First-principles data

Task: estimate the r2SCAN+rVV10 result for C₄H₄CoN₂O₁₀V₄ in P2₁/m.
Answer: DOS effective mass md* of the conduction band 6.0 m_0, 300 K effective density of conduction-band states NC 3.7e+20 cm⁻³, separation between the lowest conduction band and the next one of the same spin 0.00 eV, exchange splitting between the conduction band minima of the two spin channels 0.34 eV, effective mass of holes 4.5 m_0 and hole density-of-states effective mass 5.6 m_0

Q: What does r²SCAN give for Ga₃CuMg₂ in Pmm2?
A: The ⟨V_Bader⟩(Mg) is 6.4 Å3, the ⟨V_Bader⟩(Cu) is 20.1 Å3 and the ⟨V_Bader⟩(Ga) is 23.3 Å3.

Task: estimate the r2SCAN+U result for MoSnGaO₆ in P4₂nm.
Answer: dE_g/dP 2.9 meV/GPa, calculated dE_g/d ln V -0.65 eV, calculated slope of the minimum direct gap vs. ln(V/V0) -0.59 eV, logarithmic volume derivative of the magnetic moment 0.57 and modulus of hydrostatic compression 225 GPa

Task: estimate the r2SCAN+U+rVV10 result for CrI₂Br in C2/m.
Answer: Cr 3d PDOS per atom integrated over occupied states 4.6, Cr 3d-band center vs. VBM (occupied states) -2.69 eV, I 5p PDOS per atom integrated over occupied states 5.2, I 5p-band center vs. VBM (occupied states) -2.15 eV, Br 4p PDOS per atom integrated over occupied states 5.4 and Br 4p-band center vs. VBM (occupied states) -2.89 eV

Task: estimate the r2SCAN+rVV10 result for SnSO4 in Pnma.
Answer: electron effective mass m* 0.88 m_0

Q: What does r²SCAN give for SnAuPd₄ in C2/m?
A: The ⟨V_Bader⟩(Pd) is 15.8 Å3, the ⟨V_Bader⟩(Au) is 17.9 Å3 and the ⟨V_Bader⟩(Sn) is 15.3 Å3.

Q: What does r2SCAN+rVV10 give for Sc₃I₇Cl in Cm?
A: The ⟨V_Bader⟩(Sc) is 11.7 Å3, the ⟨V_Bader⟩(I) is 45.5 Å3 and the ⟨V_Bader⟩(Cl) is 31.9 Å3.

Q: What does r²SCAN give for Mg3Ag4 in I4/mmm?
A: The modulus of rigidity is 27.8 GPa, the Young's modulus of elasticity is 74.1 GPa, the ν is 0.33, the D_calc is 6.69 g/cm³, the modulus of hydrostatic compression is 74.3 GPa and the universal anisotropic index is 4.6.

Task: estimate the r2SCAN+rVV10 result for La₄TeSeS₂ in P2/m.
Answer: elastic stiffness C44 60.4 GPa, elastic stiffness C55 60.6 GPa, elastic stiffness C66 39.5 GPa, elastic stiffness C15 -28.6 GPa, elastic stiffness C25 28.7 GPa and elastic stiffness C35 0.3 GPa

Q: What does r2SCAN+rVV10 give for AuNiBa₂As₂ in P6̄m2?
A: The bulk modulus B0 is 65 GPa.

Task: estimate the r2SCAN+rVV10 shifted to the HSE06 gap result for PaCa₂Na₃Te₆ in C2/m.
Answer: refractive index at 589 nm normal to the ab plane 2.70, refractive index along the b axis at 589 nm 2.82 and a-axis refractive index at 589 nm 2.83

Task: estimate the r2SCAN+U result for Ba₇MnB₆O₁₈ in R3̄.
Answer: dNN(B–O) 1.36 Å, dNN(Mn–O) 1.94 Å and dNN(Ba–O) 2.63 Å

Q: What does r²SCAN give for CuSr₂O₂F₂ in I4/mmm?
A: The mh* (ab plane) is 0.33 m_0.

Q: What does r²SCAN give for MnMoSc₂ in P4mm?
A: The net magnetization is 0.43 μB per atom.

Q: What does r²SCAN give for Al₄PdSr in Cmcm?
A: The reflectivity (450 nm) is 63 %, the reflectivity (550 nm) is 62 %, the reflectivity (633 nm) is 64 % and the reflectivity (650 nm) is 64 %.

Q: What does r²SCAN give for Pd₂Ni₆LaCaB₂ in P6/mmm?
A: The mean imaginary part of the interband dielectric function from 800 to 2500 nm is 42.